compound & space group & case & functional & shortest distance from Re to the nearest Re [Å] & shortest distance from Re to the nearest Rh [Å] & shortest distance from Rh to the nearest Rh [Å] \\
\hline
cubic Rh & Fm$\bar{3}$m, no. 225 & random substitution of rhodium by rhenium, N$_{defects}$/N$_{sites}$ = 12.0/100 & PBEsol & 2.62 & 2.60 & 2.61 \\